Calculated properties

Formula; System; Functional; Remark; Result
a-Si3N4 surface model with 4.3 NH2 sites and 4.3 NH sites per nm²; "etch step (*N)SiF3 + HF(g) + H2O(g) → *NH + H2O(g) + SiF4(g) (HF breaking the last Si-N back bond, with H2O as the proton's relay; once the site has reacted with 2 HF; the site also has a dative bond to *NH2), reactant geometry at Si: r(Si–F) = 1.61, 1.61, 1.63 Å and r(Si–N) = 1.72, 2.15 Å, scissile bond 1.72 Å, A_cell = 1.16 nm²"; RPBE//r2SCAN+rVV10; "r2SCAN+rVV10 missed its lab check on barriers; a higher saddle may lie on the way; its edge-sharing tetrahedra may be unusually reactive; one patch of a glass that a learned potential made; one site of one small amorphous model; the surface is metastable, as it has a lower form"; E(TS) − E(adsorbed reactants) 1.83 eV
a-SiO2 with 4.1 F/nm²; ligand transfer F* + HI → I* + HF, which hands I to a top Si atom (originally bonded to 3 O and 1 F), surface unit cell of 1.45 nm²; ωB97M-V//r2SCAN+rVV10; "r2SCAN+rVV10 missed its lab check on barriers; one patch of a glass that a learned potential made; the surface is metastable, as it has a lower form"; "forward activation barrier starting from the adsorbed reactant 2.11 eV; transition-state energy relative to the separated reactants 1.78 eV; reverse activation barrier relative to the adsorbed products 1.19 eV; overall barrier height with desorption, max(Ej − Ei) for state j after state i 2.11 eV"